DFT-LDA predicts that a neutral Sb vacancy in Al5PSb4 in I-4 (40-atom cell, from the pure elements) (remark: doubtful: it includes the strain energy of another functional's geometry) has a ΔEf of 3.75 eV.
optB88-vdW predicts that a neutral Sr vacancy (site 1 of 2) in tetragonal Sr8AuP5 in I-4, No. 82 (28-atom simulation cell, with respect to the elemental phases) (remark: doubtful: it includes the strain energy of another functional's geometry) has a ΔEf of 3.98 eV.
DFT (PBEsol) gives a neutral Ga-on-B antisite (site 1 of 2) in GaBAs2 in Fmm2 (32-atom cell, from the pure elements) a ΔEf of -0.48 eV.
PET-OMat-S (machine-learned potential) predicts that a neutral As vacancy (next to 2 B and 2 Ga) in orthorhombic Ga3B2As5 in Imm2, No. 44 (50-atom simulation cell, with respect to the elemental phases) has a ΔEf of 2.46 eV.
r2SCAN+SOC gives a neutral Ti vacancy in tetragonal Ti2NbAl9 in I4/mmm, No. 139 (48-atom simulation cell, with respect to the elemental phases) (remark: doubtful: it includes the strain energy of another functional's geometry) a ΔEf of 2.79 eV.
HSE06 hybrid DFT gives a neutral Cu self-interstitial in trigonal CoCu3In6 in P3m1, No. 156 (30-atom simulation cell, with respect to the elemental phases) (remark: doubtful: it includes the strain energy of another functional's geometry) a ΔEf of 0.69 eV.
DFT (PBEsol) gives a neutral Ga vacancy in MnRh2Ga4 in P4/mmm (28-atom cell, from the pure elements) a ΔEf of 1.92 eV.
DFT (PBEsol) gives a neutral O vacancy in Zr4C3O in Cmmm (32-atom cell, from the pure elements) a ΔEf of 5.32 eV.